First-principles data

GGA-PBEsol gives the band of the bend of CH bonded to two C and Hf (mixed with the C-C stretch of CH bonded to two C and Hf; umbrella of CH3 bonded to N; the highest in wavenumber of 6 such; 3 modes per cell) at the reacting site before the step O-Hf(C5H5)(NMe2)(OH)* + H2O → O-Hf(C5H5)(OH)2* + HNMe2 (earlier: HfCp(NMe2)3 binds at O-H and loses NMe2 as HNMe2, then H2O replaces the grafted group's NMe2 with OH, releasing HNMe2) on alpha-cristobalite SiO<sub>2</sub> (101) surface carrying 4.9 × 10¹⁴ single silanols/cm² (cell area 1.6 nm²) (remark: not checked against measurements) an infrared intensity per cell for polarization perpendicular to the surface of 1.2 km/mol. PBEsol + non-self-consistent spin-orbit coupling on rescaled r2SCAN geometries gives a free-standing (001) nanofilm (thickness 0.59 nm) of tantalum arsenide [I4<sub>1</sub>md, #109] (4-atomic-layer asymmetric slab, ordered F adsorption on the Ta-terminated top side at 8.4 × 10¹⁴ atoms/cm², 300 K, conduction along the low-conductance in-plane <100> axis) (remark: not checked against measurements) a Sharvin conductance per width G<sub>Sh</sub>/W at a Fermi-level offset of -0.2 eV of 3.78 G₀/nm, a Sharvin conductance per width G<sub>Sh</sub>/W at a Fermi-level offset of -0.1 eV of 3.93 G₀/nm, a Sharvin conductance per width G<sub>Sh</sub>/W at a Fermi-level offset of +0.1 eV of 3.31 G₀/nm and a Sharvin conductance per width G<sub>Sh</sub>/W at a Fermi-level offset of +0.2 eV of 2.70 G₀/nm. PBEsol molecular dynamics gives one impact of a neutral 25 eV Kr atom on (100)-oriented Si slab with a 2×1 reconstruction and every dimer atom singly terminated by Cl (at normal incidence onto a 0 K slab, aimed 0.1 Å from the highest Si, flight line 0.75 Å from Cl (height 1.9 Å above the top) and 0.10 Å from Si (at the top)) (remark: not checked against measurements; one trajectory, not a mean) a number of original slab bonds still broken between the remaining atoms after relaxation of 4 and a number of new slab bonds among the atoms that stay, after relaxing of 9. harmonic transition-state theory on RPBE//rev-vdW-DF2 predicts that SiBr<sub>2</sub>CH<sub>3</sub>* → SiBrCH<sub>3</sub>* + Br* on the Mo/Si-terminated (110) surface of tetragonal MoSi<sub>2</sub> (remark: no saddle, and the path may rise further) has a base-10 logarithm of the forward reaction rate constant in s⁻¹ at 200 °C of 11.6, a base-10 logarithm of the forward reaction rate constant in s⁻¹ at 300 °C of 11.8, a base-10 logarithm of the forward reaction rate constant in s⁻¹ at 400 °C of 12.0 and a log10 of the site-normalized backward rate constant in s⁻¹ at unit coverages, 300 °C of 11.7. RPBE on r2SCAN geometries gives an interstitial Mg atom (Mg<sub>i</sub>) in Ti<sub>2</sub>AlC [P6<sub>3</sub>/mmc, #194] (remark: not checked against measurements; it pushes an atom of Al off its site) a Mg defect formation energy (reference: elemental bulk Mg) of 1.88 eV. HSE06 ΔSCF on r2SCAN+rVV10 geometries gives a surface Y atom (bonded to 5 O, and to O of the adsorbate; 1.5 Å below the adsorbate-free surface's top heavy atom; one of 2 alike) beside reacted acetic acid (split into C2H3O2 (on Y) and H (on O)) on bixbyite-phase Y<sub>2</sub>O<sub>3</sub>(111) after hydroxylation, with 3.1 OH/nm² in bridging positions (θ = 0.52 nm⁻²) (remark: its lab check passed, but had no case like this; its calibration, in a metal, may not carry over; other products may be lower; less sure for a transition metal in a compound) an Y 3d5/2 core-level binding energy (CLBE, from the surface's pre-adsorption vacuum level, aligned to one measured peak) of 160.62 eV. B3LYP-D4/C-PCM gives the second transition state for cleavage of the Si–O bond in the SiO<sub>2</sub> cluster model Si(OSiH<sub>3</sub>)<sub>3</sub>-OSiH<sub>3</sub> by H<sub>2</sub>F<sub>3</sub>⁻ in water (3 further explicit waters, etchant at 1 mol/L, associative path; at this point: H transfer) an interatomic distance r(Si-O) for the bond to the departing group of 1.869 angstrom and an imaginary frequency magnitude of 385 1/cm. DD-r2SCAN gives an interstitial C atom (C<sub>i</sub>) in corundum (alumina) (lowest-energy structure taken separately for each charge) (remark: a doubtful state; not checked against measurements) a (-/2-) level relative to the valence band maximum of 6.71 eV, a pressure coefficient of ε(-1/-2) − E<sub>V</sub> of 17 meV/GPa and a pressure coefficient of the (-1/-2) transition level relative to the conduction band, as depth below the CBM of 33 meV/GPa.